First-principles data

HSE06 on r2SCAN geometries run on glassy InGaZnO4, O atom (bonded to 2 In and 1 Ga; to 1 In and 2 Ga without the defect; 3.20 Å from the defect) at an O vacancy (charge 0; the missing O was bonded to 1 In, 1 Ga and 2 Zn; nearest metals Zn at 1.5 Å, Ga at 2.0 Å, Zn at 2.3 Å, In at 2.9 Å and Ga at 3.3 Å) (remark: such values missed their lab check; a learned potential made the glass) finished: C_Q(¹⁷O) = 5.56 MHz
r2SCAN+rVV10 run on amorphous SiO2 with 1.4 free OH per nm², ligand transfer O* + SO2Cl2 → O-SO2Cl* + Cl*, which hands Cl to a top Si atom (originally bonded to 4 O), 1.45 nm² cell (remark: not checked against measurements; one patch of a glass that a learned potential made; the site is in a strained three-membered ring; the surface is metastable, as it has a lower form) finished: energy of adsorption before the reaction step (negative if bound) = -0.63 eV, reaction energy from the separated reactants to the product = -1.55 eV, reaction energy ΔE = E(product) − E(separated reactants), most favorable site found = -1.71 eV
RPBE on rescaled r2SCAN geometries run on hexagonal Ru (space group #194), freestanding [2-1-10]-oriented nanowire, 0.44 nm in diameter,, 3-atom repeat unit, axial transport at 300 K (remark: not checked against measurements) finished: ballistic-limit conductance (chemical potential shift Δμ = -0.2 eV) = 2.64 G₀, ballistic-limit conductance (chemical potential shift Δμ = -0.1 eV) = 3.21 G₀, ballistic-limit conductance (chemical potential shift Δμ = +0.1 eV) = 4.27 G₀, ballistic-limit conductance (chemical potential shift Δμ = +0.2 eV) = 5.66 G₀